CHF3 adsorbed on α-cristobalite SiO2(101) with 2.4 OSiMe3 and 2.4 OH per nm², coverage 0.61 per nm², intact by RPBE-D3//r²SCAN+rVV10 (remark: not checked against measurements; one of several forms of this termination) => adsorption energy (negative if bound) -0.22 eV
NF2 adsorbed on hydroxylated α-Al2O3(0001), with 15.3 bridging OH per nm², coverage 0.73 per nm², intact by HSE06-D3//r²SCAN+rVV10 (remark: not checked against measurements) => adsorption energy (negative if bound) -0.18 eV
TaF<sub>5</sub> adsorbed on Si(111)-(1×1)-H with monolayer H termination of the top Si atoms, undissociated, 0.87 molecules/nm² by RPBE-D3//r²SCAN+rVV10 (remark: not checked against measurements; counts from the monomer, though the vapour can be largely dimers) => adsorption energy (negative if bound) -0.36 eV
H2O2 adsorbed on fluorinated monoclinic HfO2(-111), with 18.3 F per nm², coverage 0.76 per nm², intact by r²SCAN+rVV10 (remark: not checked against measurements; the surface is metastable, as it has a lower form; a bond of the surface opens) => adsorption energy (negative if bound) -1.12 eV
pyridine adsorbed on Ru(0001), with a quarter layer of O in hcp hollows (2×2), coverage 0.99 per nm², intact by RPA@PBEsol//r²SCAN+rVV10 (remark: not checked against measurements) => adsorption energy (negative if bound) -1.35 eV